Relaxed structures from a DFT study of a free-standing (110) film of 2 cation layers cut from polar orthorhombic (Pmn21) HfO2; indexed on a 3.4 × 5.1 × 3.8 Å cell, bare

They can include metastable forms, forms that only their symmetry keeps from distorting, and reference structures, such as a clean host or a free molecule. Many lattices were held, and may come from another functional. Learned potentials proposed many of the starting structures, and made any amorphous part.

A film (8 Hf and 16 O atoms), relaxed in r2SCAN+rVV10:
24
Lattice="7.2299 0 0 3.2622 6.4521 0 0 0 18.8" pbc="T T F"
O 3.611 0.35 7.002
O 3.53 6.258 7.144
O 5.326 3.271 7.247
O 8.889 3.855 7.166
Hf 3.519 4.341 7.757
Hf 1.863 0.786 7.974
Hf 5.105 1.263 8.055
Hf 7.106 4.172 8.053
O 7.343 2.05 8.526
O 3.342 2.26 8.575
O 5.407 5.386 8.696
O 8.306 5.785 8.939
O 3.279 4.459 9.77
O 5.257 1.687 10.079
O 6.829 3.984 10.1
O 1.842 0.979 10.15
Hf 7.299 1.96 10.608
Hf 3.437 2.601 10.665
Hf 5.291 5.32 10.799
Hf 8.656 5.338 10.867
O 6.947 0.091 11.425
O 8.823 3.264 11.436
O 6.958 6.08 11.631
O 4.628 3.726 11.798
